PET-OMat-S (machine-learned potential) predicts that SnGe3Si2N8 (Pm) has a Debye temperature from elastic constants of 557.3 K.